Ni2MnGa(100) [I4/mmm], 3.7 Å thin film / MS0 / total magnetic moment per atom: 1.27 Bohr magnetons per atom
Y4NbN5(110) [I4], 5.3 Å thin film / HSE06 (remark: doubtful: it includes the strain energy of another functional's geometry) / γ_surf: 1.77 J/m^2
MgHfRhGa [F-43m] / PBEsol / electronic density of states near the Fermi level (within about 0.4 eV): 0.444 states/eV per atom
HfTiN2Se [C2/m] / r²SCAN-L (remark: doubtful: it includes the strain energy of another functional's geometry) / formation energy referenced to the P-3m1 phases of Ti2N2Se and Hf2N2Se: 17.82 meV/atom
K3BiAs6Se12 [P-3], neutral H interstitial, 44-atom cell / AM05 / calculated largest energy gap near the Fermi level: 0.895 eV / calculated gap between the highest occupied and lowest unoccupied levels: 0.022 eV
ordered Cs0.2Rb0.8I [Immm], Br atom occupying an I lattice site (BrI) (site 1 of 3), 1 out of 15 / HSE06 / a-axis lattice constant: 9.173 Å / length of lattice vector b: 26.50 Å / cell length c: 5.295 Å / mean distance between the dopant and its 6 nearest neighbours: 3.646 Å / ΔV/V (per-atom volumes): -1.306 %
Mg2Cd4ZnSe7 [R3m] / HSE06 / calculated largest energy gap near the Fermi level: 1.884 eV / calculated gap between the highest occupied and lowest unoccupied levels: 1.884 eV
Pb2HgO2Cl2(110) [C2/m], 11.0 Å thin film / LDA / VBM depth below vacuum: 6.16 eV
ordered Ge0.4Si0.6(110) [C2/c], hydrogen-terminated film, 9.4 Å thick / HSE06 / VBM depth below vacuum: 5.12 eV
Sc6N5 [C2/m], neutral N vacancy (VN) (site 1 of 3), supercell size: 33 atoms, chemical potential limit: Sc-rich / LDA (remark: doubtful: it includes the strain energy of another functional's geometry) / energy of formation: 0.18 eV
Ti2AlC [R-3m], neutral Al vacancy, 28-atom cell / PBEsol / electronic density of states near the Fermi level (within about 0.4 eV): 0.515 states/eV per atom
ordered InAs0.2Sb0.8(010) [Cm], 9.1 Å thin film / r2SCAN / calculated direct gap Eg,dir: 1.098 eV
HfNbTi2O8 [Pmm2], F atom occupying an O lattice site (FO) (site 8 of 8), 1 out of 16 / r2SCAN / electronic density of states near the Fermi level (within about 0.4 eV): 0.297 states/eV per atom
Co2WSi2 [I4/mmm], Mo substituting for W, 1 in 5 / BEEF-vdW (remark: doubtful: it includes the strain energy of another functional's geometry) / energy of substitution: -0.64 eV
aluminum nitride [F-43m], Hf atom occupying an Al lattice site (HfAl), with 3.7% hafnium / TPSSh (remark: doubtful) / total spin moment per cell: 0.250 μB / maximum local spin moment: 0.049 μB
VIrO5 [C2/c], neutral vanadium vacancy (Vac_V), supercell of 28 atoms / r2SCAN / electronic density of states near the Fermi level (within about 0.4 eV): 0.353 states/eV per atom / spin polarization near EF: 24.25 % / total spin moment per cell: 3.028 μB / maximum local spin moment: 0.779 μB
Ag2GeSiS4(110) [Pmn21], 10.3 Å thin film / r2SCAN / calculated direct gap Eg,dir: 2.291 eV
ordered Cd0.5Zn0.5S(100) [Pmn21], 5.9 Å thin film / HSE06 / E_vac − E_CBM: 3.44 eV
SnBiSe3 [R-3] / r²SCAN+D3(BJ) / a-axis lattice constant: 7.030 Å / cell length c: 20.59 Å / mass density: 6.385 g cm⁻³ / average nearest-neighbour interatomic distance: 2.640 Å / mean Bi–neighbor distance (6 nearest neighbors): 2.986 Å
Au3Cu(10-10) [P63/mmc], 9.7 Å thin film / PBEsol (remark: doubtful) / workfunction: 5.20 eV
Sc6CoNiIn4 [I4/mmm] / mBEEF (remark: doubtful: it includes the strain energy of another functional's geometry) / formation energy referenced to the P4/mmm phases of Sc3CoIn2 and Sc3NiIn2: 6.642 meV/atom
Au4InSnSb2 [I4/mmm], (100) surface, 8.5 Å film / r2SCAN / workfunction: 4.41 eV
Ba3ScBi2O9 [P-3m1], neutral Sc-on-Ba antisite (site 2 of 2), 30-atom cell, from the pure elements / MS-PBEl (remark: doubtful: it includes the strain energy of another functional's geometry) / energy of formation: 0.81 eV
Sc3GaO [P63/mmc], neutral Ga vacancy, 30-atom cell, from the pure elements / MACE-MPA-0 (machine-learned potential) / energy of formation: 3.71 eV